Computed values

La₄SbTe₇ [P4̄m2, #115], neutral vacancy on the tellurium sublattice (V_Te) (site 5 of 5), 24-atom supercell, referenced to the pure elements by PBEsol -> defect formation energy 3.37 eV
IrWNbO₉ [P3, #143], neutral oxygen self-interstitial (Oᵢ), 36-atom supercell, referenced to the pure elements by MS-B86bl (remark: doubtful: it includes the strain energy of another functional's geometry) -> defect formation energy 1.62 eV
InSr₃O [Pmma, #51], neutral vacancy on the indium sublattice (V_In), 30-atom supercell, referenced to the pure elements by MACE-MPA-0 (machine-learned potential) -> defect formation energy 1.16 eV
Al₉Y₂Ca [R3̄m, #166], neutral yttrium on the calcium site (Y_Ca), 48-atom supercell, referenced to the pure elements by r²SCAN -> defect formation energy -0.43 eV